Simulation summary

Calculations on tetragonal Nb₂Ta [No. 139] with r2SCAN yield a shear modulus of 41 GPa and a Young's modulus of 114 GPa.
Calculations on hexagonal VTi₃N₄ [No. 194] (no spin) with r2SCAN yield a volume of 9 Å³ per atom.
Calculations on triclinic CoSr₅P₄ [No. 1] with r2SCAN yield a computed band gap of 0.0 eV.
With r2SCAN, we obtain for cubic Al₁₆Fe₃₂Ta₁₅Ti [No. 229] a bulk modulus of 238 GPa.
With the learned potential PET-OMATPES, at its own relaxed structure and not DFT's, we obtain for Ta4V2N9 [P-4m2] a volume in a learned potential, at its own relaxed structure of 9.75 Å³ per atom, a formation energy in a learned potential, at its own relaxed structures of -0.974 eV per atom and an energy above rivals in a learned potential, at its own relaxed structures of 261 meV per atom.
Calculations on orthorhombic In₂PbS₄ [No. 63] with r2SCAN yield a shear modulus of 29 GPa and a Young's modulus of 77 GPa.
With r2SCAN, we obtain for monoclinic Y₃O₄ [No. 15] a net moment of 0.0 μB per atom.
Calculations on cubic Mn₃ScSi [No. 225] with r2SCAN yield a density of 5.18 g/cm³, an energy above competing phases of 92 meV/atom, a cohesive energy of 3.99 eV/atom and a states at Fermi level of 0.35 per eV per atom.
With r2SCAN+rVV10, we obtain for orthorhombic BiIn₂Na [No. 63] an energy of formation of -0.2 eV per atom.
With r2SCAN+U, we obtain for trigonal GaMnCuO₃ [No. 156] a shear modulus of 44 GPa and a Young's modulus of 121 GPa.
With r2SCAN+rVV10, we obtain for orthorhombic SnTiAg₂O₆ [No. 65] an energy of formation of -1.6 eV per atom.
Calculations on Mo3As5 [Pm] with r2SCAN+rVV10 yield a volume of 17 Å³ per atom.
With r2SCAN, we obtain for CuMg2InSe4 [I-42m] a density of 4.43 g/cm³, an energy above competing phases of 20 meV/atom and a cohesive energy of 3.47 eV/atom.
Calculations on the (130) surface of Ba2Fe3IrAs4 [Ibam] with r2SCAN yield a surface energy of 1.0 J/m².
With r2SCAN+rVV10, we obtain for the (111̄) face of monoclinic In₄Mg₃Te₉ [No. 5] a surface energy of 0.5 J/m².
With r2SCAN, we obtain for monoclinic In₆B [No. 12] a net moment of 0.0 μB per atom.